orthorhombic YZr2Ga(010) surface in Cmcm, No. 63, 10.3 Å film; HISS (remark: doubtful: it includes the strain energy of another functional's geometry); surface energy σ: 0.87 J/m2